{"compound": "anion dissociation (SbH2(NiPr2)⁻ → SbH(NiPr2) + H⁻, gas phase)", "method": "ωB97M-V//ωB97X-D3(BJ)", "remark": "not checked against measurements; the ion is at best metastable", "dissociation energy at 0 K [eV]": 1.58}
{"compound": "gas-phase dissociation Cr(CO)5(NCMe)⁻ (in loosely held pieces) → Cr(CO)5⁻ + MeCN", "system": "NCMe: acetonitrile", "method": "ωB97M-V//ωB97X-D3(BJ)", "remark": "not checked against measurements; the ion may have a lower form", "dissociation energy at 0 K [eV]": 0.37}